Calculated properties

According to r2SCAN+rVV10, the reaction SiH2Cl2(g) → SiHCl2* + H* (dissociative adsorption) at the two atoms of one dimer (bare Si and bare Si) on clean (001) surface of silicon with 2×1 periodicity (cell cross-section 2.36 nm² parallel to the surface) (remark: not checked against measurements) has an adsorption energy before reaction (negative if bound) of -0.49 eV.

At the HSE06-D3(BJ)//r2SCAN+rVV10 level, the reaction La-O-H* + SiCl4 → La-O-SiCl3* + HCl (next cycle's ligand exchange; following O-H* + LaCp3 → O-La(C5H5)2* + CpH and then O-La(C5H5)2* + H2O → O-La(C5H5)(OH)* + CpH and then O-La(C5H5)(OH)* + H2O → O-La(OH)2* + CpH; the grafted La is bonded to two O and two OH of the surface) on SiO2(101) (α-cristobalite, 4.9 single silanols/nm²) (calculated in a cell of 1.63 square nanometers) (remark: not checked against measurements; the starting surface has a lower form) shows an adsorption energy before reaction (negative if bound) of -1.40 eV, a reaction energy (from the separated reactants to the separated products) of -1.11 eV, a reaction energy (from the separated reactants to the adsorbed products, before desorption) of -1.39 eV and a desorption energy of the gaseous product of 0.28 eV.

At the HSE06-D3(BJ)//r2SCAN+rVV10 with a CCSD(T) cluster correction level, the etch step (*Ge)GeH2Cl + HCl(g) → *GeH + GeH2Cl2(g) (HCl breaking the last Ge-Ge back bond) on Ge(111), with one H on each top Ge atom (1.25 nm² cell) (remark: not checked against measurements) shows an adsorption energy before reaction (negative if bound) of -0.22 eV, a reaction energy (from the separated reactants to the separated products) of 0.12 eV, a reaction energy (from the separated reactants to the adsorbed products, before desorption) of -0.19 eV and a desorption energy of the gaseous product of 0.31 eV.